Calculated properties

AlWTiHf2N5 (Imm2), +1% uniaxial strain along [010] by DFT-r2SCAN -> maximum first-shell bond length around hafnium 2.301 Å, mean lateral strain ε_lat -0.202 %
Co5PdAl6 (Cmmm, No. 65) by PBEsol+DMFT -> maximum dynamically screened moment of a d shell in the paramagnetic state 0.277 μ_B, largest equal-time local magnetic moment of any d shell 1.343 μ_B, quasi-particle mass in units of the bare band mass 1.519
Y2Cr2C3 (C2/m, No. 12), (001) biaxial strain, ε = -1% by DFT (LDA) -> D(E) averaged from about 0.2 eV below to about 0.2 eV above EF 0.652 states/eV per atom
Pb2Sn2MgCdS6 (C2) by DFT-PBEsol (remark: doubtful: the gap is so narrow that the bands may be inverted) -> me* 0.23 m0
MgCdSn2Sb4 (I-4) by DFT-HSE06 -> computed direct gap Eg,dir 0.558 eV, orientationally averaged effective hole mass (harmonic average) 0.095 m0
BaSrZrTaO6 (P4_2/mmc, No. 131) by HISS+SOC -> D(E) averaged from about 0.4 eV below to about 0.4 eV above EF 0.176 states/eV per atom
CSe2 (P42/mnm) by PET-OMAD-S+D3(BJ) (machine-learned potential) -> Hill-averaged shear modulus GH 7.92 GPa, Hill-averaged Young's modulus 19.34 GPa, elastic tensor component C11 26.52 GPa, elastic tensor component C12 23.85 GPa, elastic tensor component C13 0.30 GPa, elastic tensor component C33 16.00 GPa
HfNb2Si2C5 (P3m1, No. 156) by WC -> D(E) averaged from about 0.2 eV below to about 0.2 eV above EF 0.375 states/eV per atom